Calculated properties

- CsSbF4 (C2), Br substituting for F (1-fold site), 1 in 16: r²SCAN+D3(BJ) substitution energy 2.4 eV
- Hf₁₀PtSb₅ (#5), neutral Sb-on-Hf antisite defect (15-fold site), 32-atom supercell: HSE06 hybrid DFT density of states within about 0.4 eV of the Fermi level 0.475 states/eV per atom
- lithium tetraiodogallate (#82), neutral Li vacancy defect, 48-atom simulation cell, with respect to the elemental phases: PET-OMat-S (machine-learned potential) defect formation energy 2.6 eV
- AlN (Fm-3m), Mo substituting for Al, 1 in 27: r²SCAN+D3(BJ)-ATM net spin moment of the cell 3 μB, largest spin moment on one atom 1.748 μB
- MgSc₄Ag(110) surface (#123), t_film = 9.2 Å: DFT (PBEsol) density of states within about 0.2 eV of the Fermi level 1.649 states/eV per atom
- orthorhombic copper zinc silicon selenide, substitutional As impurity at the Cu site, substitution level 1/8: HSE06 hybrid DFT theoretical widest gap near the Fermi level 1.446 eV, theoretical gap between filled and empty levels 1.446 eV [observed: undoped Cu2ZnSiSe4 (orthorhombic, wurtzite-derived, Pmn21): band gap 2.2 eV]
- V₂CoNi₃ (#5): MACE-MPA-0 (machine-learned potential) volume 11 Å³ per atom
- Ba₄AsP (#123): MACE-MPA-0 (machine-learned potential) (remark: without LO-TO splitting) top optical phonon 157 cm⁻¹
- Ba2Ta2O7 (C2/m), neutral O vacancy (site 3 of 3), 33-atom cell: HSE06 hybrid DFT mean outward shift of the defect site's first shell of neighbours 0.375 Å, largest shift of a host atom 0.639 Å
- NbMo₂ReS₈ (#25), substitutional N impurity at the S site (next to 1 Mo and 2 Nb), substitution level 1/16: rVV10 substitution energy 1.4 eV
- InSnSe₃ (#162), isolated sheet, number of layers: 2: DFT-LDA theoretical band gap 0.5 eV
- Cu₃SbS₄ (#42): r2SCAN meta-GGA density of states within about 0.4 eV of the Fermi level 0.231 states/eV per atom